{"compound": "cubic Ta7Ir", "space_group": "Pm-3", "method": "SevenNet-0 (machine-learned potential)", "K0 [GPa]": 219}
{"compound": "pentaerythritol (C5H12O4)", "method": "HSE06+BSE", "binding energy E_bind of the lowest momentum-direct exciton [eV]": 1.390, "lowest optically allowed excitonic transition energy [eV]": 5.567, "refractive index at λ = 589 nm from the Bethe–Salpeter equation": 1.628}
{"compound": "tetragonal FeN", "space_group": "I4/mmm", "method": "GGA-PBEsol", "near-Fermi-level density of states (DOS, window half-width ≈ 0.4 eV) [states/eV per atom]": 1.153, "Hill shear modulus [GPa]": 85.98, "Young's modulus (Voigt–Reuss–Hill average) [GPa]": 231.4, "max. atomic spin moment ms [μ_B]": 1.985, "VRH Poisson's ratio": 0.345, "polycrystalline longitudinal sound velocity [km s⁻¹]": 7.121}
{"compound": "HfSeI2", "space_group": "R3m", "method": "vdW-DF2", "remark": "doubtful", "directionally averaged hole effective mass (harmonic mean) [mₑ]": 2.450}